Calculated properties

Task: estimate the HISS+SOC result for As2BiCsZn4 [P4/mmm, No. 123].
Answer: average volume per atom 26 A^3/atom

Q: What does AFQMC give for BGaLi2O4 [I-4, No. 82]?
A: The cohesive energy E_c is 5.314 eV/atom.

Task: estimate the mBEEF result for SiZn3 [Pmm2, No. 25] (remark: doubtful: it includes the strain energy of another functional's geometry).
Answer: formation energy per atom 0.3 eV/atom

Task: estimate the r2SCAN+D3(BJ) result for InBi [P4/nmm] (remark: without LO-TO splitting).
Answer: highest-frequency Γ mode without LO–TO splitting 137 cm⁻¹

Measurements on unstrained Ga2Se3 (phase not stated) find a band gap of 1.9 eV.
Task: estimate the GW (G₀W₀@r2SCAN) result for Ga2Se3 [I41md, No. 109] (-1.2% biaxial strain in the (001) plane).
Answer: calculated VBM–CBM gap 3.2 eV

Q: What does HSE06 give for Ge2PtSiSr [I4mm, No. 107] (remark: doubtful: it includes the strain energy of another functional's geometry)?
A: The formation energy per atom is -0.7 eV/atom.

Task: estimate the GFN1-xTB (tight binding) result for B4GaN3P2 [Imm2, No. 44].
Answer: average volume per atom 10 A^3/atom

Task: estimate the mBJ result for As2Mg4NaP [P4/mmm, No. 123] (remark: doubtful).
Answer: hole conductivity effective mass (directional harmonic mean) 0.598 m0